Computed values

MoSe2, sheet
functional: PBE
EA: 3.86 eV

PtZrS2Se2, free-standing 2D crystal
functional: HSE06@PBE
remark: doubtful
EA: 4.75 eV

ZrSSe, free-standing 2D crystal, on the lattice of SnSSe
functional: HSEsol
EA: 5.13 eV

CaHCl, free-standing 2D crystal
functional: r2SCAN+D3(BJ)-ATM+SOC
EA: 2.32 eV

HgSbSeS2, free-standing 2D crystal, +1.6% biaxial strain in its plane
functional: PBEsol
EA: 4.83 eV

GeSSe, free-standing 2D crystal, on the lattice of SnSSe
functional: HSE06
remark: doubtful
EA: 6.00 eV

NbWReS6, sheet, +2.4% biaxial strain in its plane
functional: PBE
EA: 4.76 eV

GeSb2STe3, free-standing 2D crystal
functional: LDA
remark: doubtful
EA: 4.96 eV

ordered Ge0.5Sn0.5SSe, free-standing 2D crystal, -2.4% biaxial strain in its plane
functional: HSE06
EA: 5.15 eV

PbO, free-standing 2D crystal
functional: PBE
EA: 1.86 eV

CdI2, free-standing 2D crystal, +3% biaxial strain in its plane
functional: LDA
EA: 4.13 eV

Sn3ZrS8, free-standing 2D crystal, -2.4% biaxial strain in its plane
functional: HSE06
EA: 5.51 eV

InBr, free-standing 2D crystal
functional: r2SCAN
EA: 2.45 eV

Bi2SeTe2, free-standing 2D crystal
functional: PBEsol
remark: doubtful
EA: 4.85 eV

ordered W0.5Mo0.5O3, free-standing 2D crystal, -1% biaxial strain in its plane
functional: rVV10
remark: doubtful
EA: 7.68 eV

GeS, sheet, +1.5% uniaxial strain along a shortest lattice vector, other dimensions held
functional: revPBE+SOC
EA: 3.20 eV

Sn3Se4S2, free-standing 2D crystal, -2% uniaxial strain in its plane, at right angles to a shortest lattice vector
functional: PBE
EA: 5.25 eV

InOCl, sheet, -1.2% biaxial strain in its plane
functional: optB88-vdW
EA: 5.36 eV

ordered SnS0.5Se0.5, free-standing 2D crystal, +1.6% uniaxial strain in its plane, at right angles to a shortest lattice vector
functional: PBE
EA: 3.43 eV

AlN, free-standing 2D crystal
functional: r2SCAN+D4
EA: 2.08 eV

GaSe, free-standing 2D crystal
functional: r2SCAN
EA: 3.58 eV

HfZrS4, sheet, +3% biaxial strain in its plane
functional: PBE0@PBE
EA: 4.25 eV

SnMgO2, sheet
functional: PBEsol
remark: doubtful
EA: 1.24 eV

ordered W0.5Mo0.5O2, free-standing 2D crystal
functional: PBE
EA: 5.45 eV